{"formula": "double perovskite IrZnLa2O6", "case": "(11-3) face, top layer O, then 3 O", "xc": "r²SCAN", "outer atoms move out from slab middle (O) [Å]": -0.20}
{"formula": "C12H12Br2CdN2O2", "sg": "No. 2", "case": "carbon vacancy, 2i site at (0.41, 0.83, 0.52), in equilibrium with the host's decomposition products", "xc": "r²SCAN+rVV10 with HSE06 band edges", "remark": "further charges may be stable", "formation energy with Fermi level in mid gap [eV]": 0.89}